First-principles data

When SiH adlayer on Si-terminated C54-TiSi2(111) (simulation cell of 1.36 nm² in the surface plane) is calculated with RPBE//rev-vdW-DF2 (remark: not checked against measurements; the surface itself rearranges), the integral formation energy per adsorbate at 6.6 nm⁻², SiH4(g)/H2(g) references is -0.05 eV, the integral formation energy per adsorbate at 8.8 nm⁻², SiH4(g)/H2(g) references is -0.05 eV, the integral formation energy per adsorbate at 11.0 nm⁻², SiH4(g)/H2(g) references is 0.05 eV and the integral formation energy per adsorbate at 13.2 nm⁻², SiH4(g)/H2(g) references is 0.19 eV.
When the band of the antisymmetric Si-O stretch of O bonded to two Si (one mode per cell) at the reacting site before the step O-SiH2I* + H2O → O-SiH2(OH)* + HI (earlier: SiH2I2 binds at O-H and loses I as HI) on Q³ α-cristobalite SiO2(101) surface (4.9 SiOH nm⁻²) (lateral cell size 1.6 nm²) is calculated with PBEsol (remark: such values missed their lab check in r2SCAN+rVV10), the band position (harmonic approximation) is 1140 cm^-1.
When a surface Ru atom (bonded to H and 9 Ru, and to Al of the adsorbate; 1.2 Å below the adsorbate-free surface's top heavy atom) beside reacted AlHMe2 (split into CH4Al (on O and Ru) and CH3 (on Ru)) on Ru(0001), with a quarter layer of O in hcp hollows (2×2) (coverage 0.99 per nm²) is calculated with r²SCAN ΔSCF on r²SCAN+rVV10 geometries (remark: its lab check passed, but had no case like this; other products may be lower), the Ru 3d5/2 core-electron binding energy (CEBE) from EF on a scale anchored to one measured line is 279.72 eV, the EB(Ru 3d5/2) − EB(substrate Ru 3d5/2) is -0.27 eV, the initial-state Ru 3d5/2 chemical shift referenced to the substrate signal is -0.37 eV and the Ru 3d5/2 final-state shift vs. the substrate line is 0.10 eV.
When oxygen vacancy in amorphous indium–gallium–zinc oxide (In:Ga:Zn atomic ratio 2:1:3) (mean for oxygen sites bound to 4 In) is calculated with r²SCAN (remark: a learned potential made the glass; not checked against measurements), the relative energy with respect to the average oxygen site, charge +2 is -0.01 eV.